Simulation summary

| Crystal | Symmetry | Case | Method | Remark | Result |
|---|---|---|---|---|---|
| gas-phase reaction ZnCl2(C2H4) → ZnCl2 + C2H4 | - | - | PBE0-D3(BJ) | not checked against measurements; a ligand is only loosely held | bond dissociation enthalpy at 298 K 32.2 kJ/mol; reaction entropy at 298 K and 1 bar 112 J/(mol K) |
| adsorbate-free Rh(111) | - | surface Rh atom (bonded to 9 Rh, and to Al of the adsorbate; level with the adsorbate-free surface's top heavy atom) beside reacted AlMe2Cl (split into CH3AlCl (on Rh) and CH3 (on Rh)), at a coverage of 1.01/nm² | r2SCAN on r2SCAN+rVV10 geometries | other products may be lower | Bader charge of Rh (ground state) -0.54 e; Bader charge of Rh (with the core hole, counting its charge) -0.57 e |
| bixbyite In2O3 | Ia-3 | As migration by the interstitial mechanism, path: the lowest for long-range travel, charge +3 | r2SCAN | not checked against measurements | migration barrier 1.61 eV |
| AlCl4* → AlCl3* + Cl* on the Al-terminated Al3Ta(110) surface | - | - | harmonic transition-state theory on rev-vdW-DF2 | this method missed its lab check on barriers | log10 of the forward rate constant in s⁻¹ (200 °C) 11.9; log10 of the forward rate constant in s⁻¹ (300 °C) 12.0; log10 of the forward rate constant in s⁻¹ (400 °C) 12.1; log10 of the backward rate constant in s⁻¹ (300 °C, per site at unit coverages) 10.0 |